[HSE] Mn3(BO3)2 [Pnnm]: calculated minimum direct band gap = 4.27 eV, density = 4.09 g/cc, signed distance to the hull of all other phases (positive above) = -6 meV atom⁻¹; vs observed: density 4.09 g/cm³ (jimboite, calculated from X-ray cell)
[r²SCAN] Sr4Cu2O7 [C2/m]: bulk modulus B_0 = 109 GPa
[r2SCAN+rVV10] AgIn16Ga15Sb32 [I-4m2]: ΔE_f = -0.16 eV atom⁻¹
[r2SCAN+U] MgV4O8 [Imm2]: volume = 11.2 Å^3/atom
[r²SCAN] TiMnSi2 [Pbam], (100)-oriented surface: γ_surf = 2.01 J m⁻²
[G₀W₀@r2SCAN] CdInAlO4 [Cmcm]: offset of the lowest direct bandgap above the fundamental bandgap in one-shot GW before excitonic corrections = 0.18 eV
[GGA-PBEsol] Nb5Si3 [I4/mcm], (310)-oriented surface: work function Φ = 4.09 eV
[r²SCAN] DyRu2P2 [I4/mmm]: density = 9.16 g/cc, signed distance to the hull of all other phases (positive above) = -32 meV atom⁻¹, D(E_F) = 0.37 per eV per atom